When VAgF₆ [R-3] is calculated with hybrid DFT (HSE06), the calculated minimum vertical gap between the valence and conduction bands is 3.02 eV.

We ran hybrid DFT (HSE06) on RbCuO₄H₄ [Amm2] and found that its calculated minimum vertical gap between the valence and conduction bands is 3.38 eV.

When Al₂MgTe₄ [I-4] is calculated with hybrid DFT (HSE06), the calculated minimum vertical gap between the valence and conduction bands is 2.98 eV and the calculated SOC-corrected band gap is 2.65 eV.

We ran hybrid DFT (HSE06) on NdCs₃O₃ [C2/m] (remark: 4f levels left out) and found that its calculated minimum vertical gap between the valence and conduction bands is 3.43 eV.

When BiSbSeS₂ [Pnma] is calculated with hybrid DFT (HSE06), the calculated minimum vertical gap between the valence and conduction bands is 1.57 eV and the calculated SOC-corrected band gap is 1.09 eV.

When U₄MnN₈ [P4/mmm] is calculated with hybrid DFT (HSE06), the calculated minimum vertical gap between the valence and conduction bands is 0.56 eV.

We ran hybrid DFT (HSE06) on RhScO₃ [P2₁/c] and found that its calculated minimum vertical gap between the valence and conduction bands is 3.44 eV and its calculated SOC-corrected band gap is 3.35 eV.

We ran hybrid DFT (HSE06) on Bi₂Ge₂O₇ [Fd-3m] and found that its calculated minimum vertical gap between the valence and conduction bands is 4.44 eV.

We ran hybrid DFT (HSE06) on AlSbO4 [P-421m] and found that its calculated minimum vertical gap between the valence and conduction bands is 3.72 eV.

When Mg₄Y₅La₃Te₄Se₁₂ [Pm] is calculated with hybrid DFT (HSE06), the calculated minimum vertical gap between the valence and conduction bands is 2.76 eV, the mass per unit volume is 4.59 g/cm³ and the decomposition energy (negative if stable) is 55 meV/atom.

We ran hybrid DFT (HSE06) on SnLa₆Te₇ [R3] and found that its calculated minimum vertical gap between the valence and conduction bands is 0.71 eV.

We ran hybrid DFT (HSE06) on Ni₄CuSr₆O₁₅ [C2] and found that its calculated minimum vertical gap between the valence and conduction bands is 2.19 eV.